Simulation summary

HSE06 ΔSCF on r2SCAN geometries predicts that a Zn atom (with a share of the trapped electrons; neighbours O at 1.95, 1.97 and 1.99 Å; nearest metal Ga at 2.44 Å; 1.52 Å from the defect) at an O vacancy (charge 0; the missing O was bonded to 2 Ga and 1 Zn; nearest metals Zn at 1.5 Å, Ga at 1.5 Å, Ga at 2.6 Å, In at 3.3 Å and In at 3.8 Å) in amorphous InGaZnO4 with a low mass density of 5.24 g cm⁻³ (remark: not checked against measurements; a learned potential made the glass; includes a lasting rearrangement of the glass) has a ΔBE(Zn 2p) relative to the Zn mean in the defect-free film of -0.54 eV.